Computed values

## AgTe$_{3}$I [Pmna, No. 53], $\mathrm{S_{Te}}$ (3-fold site), sublattice concentration 1/24
DD-RSH-CAM results
theoretical maximum gap around the Fermi energy: 1.866 eV
theoretical energy separation between the highest filled and lowest empty states: 1.866 eV

## ordered In$_{0.125}$Ga$_{0.375}$Al$_{0.5}$As [C2, No. 5], $\mathrm{Al_{Ga}}^{0}$ (site 1 of 2), calculated in a cell of 32 atoms
DD-RSH-CAM results
theoretical maximum gap around the Fermi energy: 1.670 eV
theoretical energy separation between the highest filled and lowest empty states: 1.670 eV

## wadsleyite-type zinc silicate, $\mathrm{As_{Zn}}$ (site 2 of 3), sublattice concentration 1/8
DFT (LDA) results
theoretical maximum gap around the Fermi energy: 2.354 eV
theoretical energy separation between the highest filled and lowest empty states: 0.000 eV
lab value: undoped Zn2SiO4 (willemite, R-3): band gap = 5.4 eV

## Sn$_{7}$Si$_{5}$ [Pm, No. 6], $\mathrm{Sn_{Si}}^{0}$ (site 4 of 5), calculated in a cell of 24 atoms
hybrid DFT (HSE06) results
theoretical maximum gap around the Fermi energy: 0.553 eV
theoretical energy separation between the highest filled and lowest empty states: 0.553 eV